Ba₃PdAu (Amm2, No. 38) was studied in DFT (r2SCAN), where its Vzz at the Pd nucleus equals -4.78 ×10²¹ V/m², its EFG asymmetry (Pd) equals 0.47, its size of the Pd NMR quadrupolar coupling CQ equals 76.2 MHz and its highest Pd NQR frequency equals 22.0 MHz.
Ag₂Au₄Zn₅ (C2/m, No. 12) was studied in DFT (r2SCAN), where its Vzz at the Ag nucleus equals 4.50 ×10²¹ V/m² and its EFG asymmetry (Ag) equals 0.72.
Within DFT (r2SCAN), LaY₂Ga₆ (P6/mmm, No. 191) is found to have a Vzz at the La nucleus of 2.47 ×10²¹ V/m², an EFG asymmetry (La) of 0.00, a size of the La NMR quadrupolar coupling CQ of 12.3 MHz, a highest La NQR frequency of 2.63 MHz, a Vzz at the Y nucleus of 2.02 ×10²¹ V/m² and an EFG asymmetry (Y) of 0.00.
CaZn₆ (Pnma, No. 62) was studied in DFT (r2SCAN), where its Vzz at the Ca nucleus equals -0.58 ×10²¹ V/m², its EFG asymmetry (Ca) equals 0.58, its size of the Ca NMR quadrupolar coupling CQ equals 0.569 MHz and its highest Ca NQR frequency equals 0.118 MHz.
Within r2SCAN+rVV10, Ca4RhCuZn2 (P-6m2) is found to have a Vzz at the Rh nucleus of 2.34 ×10²¹ V/m², an EFG asymmetry (Rh) of 0.00, a Vzz at the Cu nucleus of 3.88 ×10²¹ V/m², an EFG asymmetry (Cu) of 0.00, a size of the Cu NMR quadrupolar coupling CQ of 20.7 MHz and a highest Cu NQR frequency of 10.3 MHz.
ZnNi4O6 (Cmcm) was studied in r2SCAN+U, where its Vzz at the Zn nucleus equals 5.94 ×10²¹ V/m², its EFG asymmetry (Zn) equals 0.48, its size of the Zn NMR quadrupolar coupling CQ equals 17.5 MHz and its highest Zn NQR frequency equals 5.04 MHz.
Within r2SCAN+rVV10, LaY₂ScTe₄ (P2/m, No. 10) is found to have a Vzz at the La nucleus of 0.34 ×10²¹ V/m², an EFG asymmetry (La) of 0.89, a size of the La NMR quadrupolar coupling CQ of 1.71 MHz, a highest La NQR frequency of 0.335 MHz, a Vzz at the Sc nucleus of -0.22 ×10²¹ V/m² and an EFG asymmetry (Sc) of 0.02.
Within DFT (r2SCAN), 3R β-CuSCN (R3m, No. 160) is found to have a Vzz at the N nucleus of -3.56 ×10²¹ V/m², an EFG asymmetry (N) of 0.00, a size of the N NMR quadrupolar coupling CQ of 1.76 MHz, a highest N NQR frequency of 1.32 MHz, a Vzz at the S nucleus of 21.4 ×10²¹ V/m² and an EFG asymmetry (S) of 0.00.